Computed values

The (311) surface of L12 TiIr3 (Pm-3m) (6.9 Å film) was studied in DFT-PBEsol, where its E_vac − EF equals 4.64 eV.
tetragonal Sc₅SiSe₄ (I4/m, #87) was studied in DFT (LDA), where its cell volume per atom equals 19.4 Å³ per atom.
The (112̄0) surface plane of rhombohedral ordered Cd₀.₇₅Zn₀.₂₅S₀.₂₅Te₀.₇₅ (R3m, #160) (slab thickness = 4.4 Å) was studied in DFT (r2SCAN), where its calculated lowest direct bandgap equals 2.484 eV.
The (101̄0) surface plane of hexagonal Hf₂Fe₃Sn (P6₃/mmc, #194) (slab thickness = 13.1 Å) was studied in hybrid DFT (HSE06), where its calculated energy gap equals 0.00 eV.
monoclinic ordered Sn₀.₃₁₂₅Ge₀.₃₁₂₅Si₀.₃₇₅ (Cm, #8) was studied in rev-vdW-DF2 (remark: doubtful: it includes the strain energy of another functional's geometry), where its E_form equals 0.16 eV per atom.
Within DFT-PBEsol, the (100) surface plane of orthorhombic Cu₂SiS₃ (Imm2, #44) (slab thickness = 10.9 Å) is found to have an E_surf of 0.32 J/m².
Bi substituting for Se (next to 1 Ba, 3 Sn and 2 Sr) in BaSrSn2Se4 (P2/m) (1 in 16) was studied in r2SCAN-L (remark: doubtful: it includes the strain energy of another functional's geometry), where its substitutional energy equals 2.48 eV.
The (001) surface of Nb4Ru (C2/m) (8.5 Å film) was studied in DFT (r2SCAN), where its mean distance to the closest neighbouring atom equals 2.671 Å, its slab thickness between the outermost nuclei equals 7.441 Å and its shortest interatomic distance equals 2.635 Å.
Hafnium replacing indium (site 2 of 2) in rhombohedral In₂Al₂BAs₅ (R3m, #160) (1-in-8 replacement) was studied in PBE0, where its calculated widest gap in the density of states around EF equals 0.492 eV and its calculated E_LUMO − E_HOMO equals 0.000 eV.
A neutral Pt-on-V antisite in V2Fe3Pt3 (Pmmm) (32-atom cell, from the pure elements) was studied in DFT-PBEsol (remark: doubtful), where its defect formation enthalpy ΔHf equals 1.19 eV.
Antimony replacing tungsten in trigonal Ta₂WN₃ (P3, #143) (1-in-6 replacement) was studied in r2SCAN+SOC (remark: doubtful), where its substitutional energy equals 3.38 eV.
orthorhombic CaYAu₂Ga₄ (Amm2, #38) was studied in DFT-PBEsol, where its density of states within about 0.4 eV of the Fermi energy equals 0.277 states/eV per atom.